| Compound | Space group | Case | Theory | Remark | Result |
|---|---|---|---|---|---|
| (111) vacancy-ordered double perovskite cesium tin(IV) bromide surface | - | thickness t = 6.2 Å | PBEsol | - | calculated E_gap 1.77 eV |
| titanium ditelluride | R-3m | nanosheet, 4 layers thick | HSE06+D3(BJ) | - | DOS near EF (about ±0.2 eV) 0.292 states/eV per atom |
| (101) ZrAu surface | P4/mmm | thickness t = 9.8 Å | MACE-MPA-0 (machine-learned potential) | - | surface energy σ 1.29 J/m² |
| Sc₄Co₃Ge | P4/mmm | - | r2SCAN | - | calculated E_gap 0.00 eV |
| Cu₄Ge₂Te₃Se₃ | P1 | - | r2SCAN+D3(BJ) | doubtful: it includes the strain energy of another functional's geometry | formation energy -0.17 eV/atom |
| (100) YFeB surface | P4/nmm | thickness t = 12.3 Å | PBEsol | - | work function Φ 3.79 eV |
| (11-20) CrMoCN surface | P3m1 | thickness t = 4.2 Å | PET-OMat-S (machine-learned potential) | - | surface energy σ 2.36 J/m² |
| PtAg₃ | Pm-3m | Pt-site Lu, sublattice concentration 1/8 | BEEF-vdW | doubtful: it includes the strain energy of another functional's geometry | energy of substitution -0.52 eV |
| MoP | P63/mmc | neutral Mo-on-P antisite, under +1% of biaxial strain in the (0001) plane, 36-atom cell | optB88-vdW | - | DOS near EF (about ±0.4 eV) 0.465 states/eV per atom |
| CaMnF6 | C2/m | (010) surface, 5.7 Å film | r2SCAN | - | ionization energy 8.57 eV |
| ScHf₂Pt₂ | P4/mbm | - | HISS | - | DOS near EF (about ±0.4 eV) 0.659 states/eV per atom |
| YRh₂Sn | P4/mmm | neutral antisite Y on the Sn sublattice, 32-atom host supercell | HSE06 | - | DOS near EF (about ±0.4 eV) 0.375 states/eV per atom |
| Sc3Zr | P-6m2 | (11-20) surface, 8.1 Å film | PET-OMAD-S (machine-learned potential) | - | surface energy σ 1.39 J/m² |
| L12 Pd₃Sn | Pm-3m | Sn-site Rh, sublattice concentration 1/8 | SCAN+rVV10 | doubtful: it includes the strain energy of another functional's geometry | energy of substitution 2.89 eV |
| Mg₂Pb₅S₅Se₂ | Cm | - | HSE06 | - | calculated largest energy gap near the Fermi level 0.607 eV; calculated ε(lowest unoccupied) − ε(highest occupied) 0.607 eV |
| (001) Ru₄Ir₄Ni surface | I4/mmm | thickness t = 5.6 Å | HSE06 | doubtful: it includes the strain energy of another functional's geometry | surface energy σ 3.37 J/m² |
| (100) Sr₂CuFeO₃S surface | P4/nmm | thickness t = 7.7 Å | PBEsol | - | work function Φ 3.57 eV |
| Hf₃S₂Se₃Te | Cm | neutral antisite Te on the S sublattice (site 2 of 2), 27-atom supercell, elemental reference states | MACE-MPA-0+D3(BJ) (machine-learned potential) | - | formation energy E_f 1.37 eV |
| MgMn₂O₈ | P-3m1 | nanosheet, 1 monolayer | rVV10 | - | ionization energy 8.47 eV |
| La2PdAl6 | - | (10-10) film, about 10 Å thick (on the ordered crystal's own axes) | r2SCAN | - | work function Φ 3.09 eV |
| stannite-type Cu₂HgSiTe₄ | - | Te-site Cl, sublattice concentration 1/16 | r2SCAN+rVV10 | - | total magnetic moment per cell 1 μ_B; maximum local spin moment 0.283 μ_B |
| Mo₁₂PtAg₂Al | P2/m | - | r2SCAN | - | DOS near EF (about ±0.4 eV) 0.733 states/eV per atom |
| (110) Au₇Ag₂In₂ surface | C2/m | thickness t = 18.6 Å | BLYP | - | work function Φ 4.02 eV |
| (11-20) zinc metasilicate surface | R3m | thickness t = 9.4 Å | HSE06 | - | calculated E_gap 4.59 eV |
| Ba2GeP2 | P21/c | - | evGW0@r2SCAN | - | calculated largest energy gap near the Fermi level 1.111 eV; calculated ε(lowest unoccupied) − ε(highest occupied) 1.111 eV |
| HgSbP | P3m1 | - | r2SCAN | doubtful: it relaxed to a cell whose proportions differ from the given one's by over 8%; without LO-TO splitting | ω_max(Γ) 281 1/cm |
| MgZnSi2O6 | C2/c | (001) surface, 9.9 Å film | N12 | - | CBM depth below vacuum 3.67 eV |
| BaPd₂PAs | I4/mmm | neutral P-site vacancy, 30-atom supercell, elemental reference states | PBEsol | - | formation energy E_f 1.14 eV |
| BaMgZr₂O₆ | I-42m | - | PBEsol | - | volume per atom 13.1 A^3/atom |
| (11-20) CoCuSn₄ surface | R-3m | thickness t = 4.4 Å | r2SCAN | - | surface energy σ 0.76 J/m² |
| (010) uranium monosilicide surface | Pnma | thickness t = 5.2 Å | PBEsol | doubtful: the result may have an error that comes from the set-up or the analysis | maximum local spin moment 1.357 μ_B |
| Hf₂ZrTiSe₈ | P1 | Se-site Sb (site 4 of 8), sublattice concentration 1/16 | r2SCAN | doubtful: it includes the strain energy of another functional's geometry | energy of substitution 2.76 eV |